Task: estimate the r2SCAN result for a (110) slab of B2 PdCu in Pm-3m (14.7 Å thick) (remark: doubtful).
Answer: electronic DOS in a window of about ±0.2 eV centered on the Fermi energy 0.611 states/eV per atom

Q: What does revPBE give for a (11-20) slab of SrPtZnGa in R3m (10.9 Å thick)?
A: The electronic DOS in a window of about ±0.2 eV centered on the Fermi energy is 0.547 states/eV per atom.

Task: estimate the WC result for a (110) slab of LiPd2Sb in Fm-3m (6.8 Å thick).
Answer: electronic DOS in a window of about ±0.2 eV centered on the Fermi energy 0.351 states/eV per atom

Task: estimate the PBE result for a (110) slab of B2 AlNi (4.1 Å thick).
Answer: electronic DOS in a window of about ±0.2 eV centered on the Fermi energy 0.715 states/eV per atom

Task: estimate the vdW-DF-C09 result for the (110) surface of InGaSe2 in P4/mmm (8.6 Å film).
Answer: electronic DOS in a window of about ±0.2 eV centered on the Fermi energy 0.411 states/eV per atom

Task: estimate the PBE+SOC result for a (10-10) slab of AuCuSb2 in P-3m1 (14.8 Å thick) (remark: doubtful).
Answer: electronic DOS in a window of about ±0.2 eV centered on the Fermi energy 0.329 states/eV per atom

Task: estimate the RPBE+D3 result for a (11-20) slab of R8 tin (18.3-Å-thick slab passivated with hydrogen).
Answer: electronic DOS in a window of about ±0.2 eV centered on the Fermi energy 0.069 states/eV per atom

Task: estimate the r2SCAN result for PtNiGeSi in P2_1/m.
Answer: electronic DOS in a window of about ±0.2 eV centered on the Fermi energy 0.352 states/eV per atom

Q: What does PBEsol give for the (11-20) surface of CoAgCu2 in P-6m2 (7.8 Å film)?
A: The electronic DOS in a window of about ±0.2 eV centered on the Fermi energy is 0.730 states/eV per atom, the degree of spin polarisation around E_F is -45.29 % and the largest on-site spin moment is 1.780 Bohr magnetons.

Task: estimate the PBE result for a (001) slab of WPt in Pmma (19.9 Å thick).
Answer: electronic DOS in a window of about ±0.2 eV centered on the Fermi energy 0.725 states/eV per atom

Task: estimate the PBE result for AgIn in C2/m.
Answer: electronic DOS in a window of about ±0.2 eV centered on the Fermi energy 0.327 states/eV per atom

Q: What does vdW-DF-C09 give for a (001) slab of FeB-type titanium monosilicide in Pnma (7.5 Å thick)?
A: The electronic DOS in a window of about ±0.2 eV centered on the Fermi energy is 1.054 states/eV per atom.

Q: What does r2SCAN+rVV10 give for a (110) slab of TaNbRu2 in P4/mmm (10.7 Å thick) (remark: doubtful)?
A: The electronic DOS in a window of about ±0.2 eV centered on the Fermi energy is 0.901 states/eV per atom.

Task: estimate the PBEsol result for a (100) film of NbWSi4 (about 8 Å thick ({001} on the underlying tetragonal axes), with Al for the outermost Si).
Answer: electronic DOS in a window of about ±0.2 eV centered on the Fermi energy 0.495 states/eV per atom

Task: estimate the r2SCAN result for the (100) surface of La2BiO2 in I4/mmm (8.2 Å film).
Answer: electronic DOS in a window of about ±0.2 eV centered on the Fermi energy 0.303 states/eV per atom

Task: estimate the r2SCAN result for a (001)-oriented slab of W2Mo (ca. 14 Å thick, outermost tungsten exchanged for ruthenium).
Answer: electronic DOS in a window of about ±0.2 eV centered on the Fermi energy 0.671 states/eV per atom

Q: What does PBE give for a (10-10) slab of MgAg in R-3m (6.0 Å thick) (remark: doubtful)?
A: The electronic DOS in a window of about ±0.2 eV centered on the Fermi energy is 0.391 states/eV per atom.

Task: estimate the PBEsol result for a (11-20) slab of HfMoCN in P3m1 (8.9 Å thick).
Answer: electronic DOS in a window of about ±0.2 eV centered on the Fermi energy 0.588 states/eV per atom

Q: What does PBE give for a (100)-oriented slab of IrCoGeSi (≈14-Å-thick layer with the outermost Ge substituted by Pd, indices in the ordered crystal's lattice basis)?
A: The electronic DOS in a window of about ±0.2 eV centered on the Fermi energy is 0.573 states/eV per atom, the degree of spin polarisation around E_F is -30.90 % and the largest on-site spin moment is 1.140 Bohr magnetons.

Q: What does r2SCAN+rVV10 give for a (001) slab of Cu (copper) in Fm-3m (14.3 Å thick)?
A: The electronic DOS in a window of about ±0.2 eV centered on the Fermi energy is 0.271 states/eV per atom.

Q: What does PBEsol give for a (001) slab of GdN (gadolinium mononitride) in Fm-3m (9.8 Å thick)?
A: The electronic DOS in a window of about ±0.2 eV centered on the Fermi energy is 0.031 states/eV per atom, the degree of spin polarisation around E_F is 58.26 % and the largest on-site spin moment is 6.907 Bohr magnetons.

Task: estimate the LDA (VWN) result for a (001)-oriented slab of NiFe (t_film ≈ 9 Å, surface ∥ parent {10-10}_hex).
Answer: electronic DOS in a window of about ±0.2 eV centered on the Fermi energy 0.800 states/eV per atom, degree of spin polarisation around E_F -50.62 % and largest on-site spin moment 2.761 Bohr magnetons

Q: What does PBE give for a (11-20) slab of rhombohedral bismuth in R-3m (9.2 Å thick) (remark: doubtful)?
A: The electronic DOS in a window of about ±0.2 eV centered on the Fermi energy is 0.221 states/eV per atom.

Task: estimate the PBEsol result for the (10-10) surface of Nb2CN in P-3m1 (10.4 Å film).
Answer: electronic DOS in a window of about ±0.2 eV centered on the Fermi energy 0.389 states/eV per atom

Q: What does PBE give for the (100) surface of Ti2Mo2CN in Imm2 (6.3 Å film)?
A: The electronic DOS in a window of about ±0.2 eV centered on the Fermi energy is 1.045 states/eV per atom.

Task: estimate the r2SCAN+rVV10 result for Hf2ZrSe4Te2 in C2/m.
Answer: electronic DOS in a window of about ±0.2 eV centered on the Fermi energy 0.097 states/eV per atom

Task: estimate the LDA result for a (001) slab of face-centered cubic platinum (11.9 Å thick) (remark: doubtful).
Answer: electronic DOS in a window of about ±0.2 eV centered on the Fermi energy 1.971 states/eV per atom

Task: estimate the PBE result for Ti2CN in C2/m.
Answer: electronic DOS in a window of about ±0.2 eV centered on the Fermi energy 0.318 states/eV per atom

Q: What does rev-vdW-DF2 give for a 2D slab of tetragonal iron(II) telluride in P4/nmm (1 layer thick) (remark: doubtful)?
A: The electronic DOS in a window of about ±0.2 eV centered on the Fermi energy is 0.506 states/eV per atom and the degree of spin polarisation around E_F is -15.69 %.

Task: estimate the PBEsol result for Fe3Co2 in I4/mmm.
Answer: electronic DOS in a window of about ±0.2 eV centered on the Fermi energy 0.707 states/eV per atom, degree of spin polarisation around E_F -56.64 % and largest on-site spin moment 2.697 Bohr magnetons

Task: estimate the PBE result for the (100) surface of HfPtGe2 in Pmn21 (3.9 Å film) (remark: doubtful).
Answer: electronic DOS in a window of about ±0.2 eV centered on the Fermi energy 0.426 states/eV per atom

Task: estimate the rev-vdW-DF2 result for a (100) slab of ZrTiSi2 in Pmn2_1 (5.6 Å thick).
Answer: electronic DOS in a window of about ±0.2 eV centered on the Fermi energy 0.542 states/eV per atom